We ran DFT-HSE06 on Ni7RhPd2 (C2) (remark: doubtful: the cells may be in different spin or electronic states, so their differences needn't come from the stated change) and found that its ΔE_mix vs. Immm Rh4Pd and Immm Ni4Pd is -45.67 meV atom⁻¹.